Simulation summary

When HgPd3Te4 (P-3m1, trigonal) is calculated with r2SCAN+rVV10, the density is 8.93 g/cm³, the energy above competing phases is 89 meV/atom, the cohesive energy is 3.27 eV/atom and the states at Fermi level is 0.52 per eV per atom.

When MnAl4N5 (I-4) is calculated with DFT (r2SCAN), the formation energy is -1.28 eV/atom.

We ran diffusion Monte Carlo on cohesion (with LDA's fixed nodes, against r2SCAN+rVV10) on 1T-ZrS2 and found that its correction by diffusion Monte Carlo to the cohesive energy is -0.08 eV per atom.

We ran DFT (r2SCAN) on the (10-11) surface of Fe7B3 (P63mc) and found that its surface energy is 2.58 J/m2.